Calculated properties

| formula | case | functional | remark | H–H bond distance in the adsorbate [Å] |
|---|---|---|---|---|
| H2 adsorbed on Al/Ni-terminated NiAl(110) precovered with 8.5 CH3 per nm² | 0.94 nm² cell | rev-vdW-DF2 | - | 0.75 |
| H2 adsorbed on Si-terminated CoSi2(111) precovered with 13.5 Si per nm² | 1.12 nm² cell | rev-vdW-DF2 | - | 0.75 |
| H₂(ads) on O-precovered Rh(111) with an O areal density of 7.9 × 10^14 cm⁻² | 1.01 nm² cell | rev-vdW-DF2 | - | 0.75 |
| H₂ adsorbate on the N/Ti-terminated TiN(100) facet | - | rev-vdW-DF2 | - | 0.76 |
| H2 adsorbed on Ni/Si-terminated NiSi(111) | - | rev-vdW-DF2 | - | 0.75 |
| H₂(ads) on O-precovered Ir(111) with an O areal density of 5.8 × 10^14 cm⁻² | 1.03 nm² cell | rev-vdW-DF2 | a stray imaginary mode, so a lower structure may lie near; an adsorbed state may be short-lived; only a state on top of the layer, and a chemisorbed one may have been missed | 0.76 |
| H₂(ads) on O-precovered Mo(110) with an O areal density of 8.0 × 10^14 cm⁻² | 1.12 nm² cell | rev-vdW-DF2 | - | 0.75 |
| H2 adsorbed on Al-terminated θ-CuAl2(001) precovered with 15.7 Al per nm² | 1.46 nm² cell | rev-vdW-DF2 | a stray imaginary mode, so a lower structure may lie near | 0.75 |
| H₂/Cu(111) | - | rev-vdW-DF2 | - | 0.75 |
| H2 adsorbed on Al/Sc-terminated Al3Sc(111) precovered with 13.8 Al per nm² | 1.16 nm² cell | rev-vdW-DF2 | - | 0.75 |